A Cl atom (bonded to Si; Cl-Si 2.04 Å; one of 4 alike) of intact adsorbed Si2Cl6 on Ge(100)-p(2×2) (clean, buckled dimers) (surface coverage 0.78 nm⁻²) was studied in r2SCAN+rVV10 (remark: at best metastable, as a reacted form is lower), where its height above the adsorbate-free surface's top heavy atom equals 4.7 Å.
Within RPBE on rescaled r2SCAN geometries, a suspended (10-11)-oriented film, 0.74 nm in thickness, of VSi2 (space group P6_222) (16 atomic layers, symmetric Si termination, as-cut d12 = 0.60 Å to the subsurface Si layer, T = 300 K, I ∥ [11-2-3]) (remark: not checked against measurements; functionals differ widely on its moments) is found to have a ballistic conductance per width (Fermi level shifted by -0.2 eV) of 2.67 G₀/nm, a ballistic conductance per width (Fermi level shifted by -0.1 eV) of 2.66 G₀/nm, a ballistic conductance per width (Fermi level shifted by +0.1 eV) of 2.17 G₀/nm and a ballistic conductance per width (Fermi level shifted by +0.2 eV) of 2.38 G₀/nm.
Ir self-diffusion along the coincidence interface of Ir(111) with Ti-terminated TiN(111) (16:13 supercell match, relative rotation 13.9°, with the strain (0.8% and 0.8%) applied to TiN) was studied in PBEsol (remark: the same calculation in r2SCAN missed its lab check; an idealized interface; metastable, as the host can rebuild around the defect), where its activation energy including any defect formation (along [-101]) equals 3.83 eV, its activation energy including any defect formation (along [1-21]) equals 3.83 eV and its activation energy in the easiest direction minus the bulk's equals -0.87 eV.
Within r2SCAN, in-plane Si diffusion in the Σ5 (210)/[001] symmetric tilt GB of BCC W (remark: this method missed its lab check; may depend on the cell's width) is found to have an activation energy including any defect formation (along [001]) of 3.56 eV, an activation energy in the easiest direction minus the bulk's of -1.70 eV and an activation energy in the easiest direction minus the bulk's, plus the segregation energy of -3.99 eV.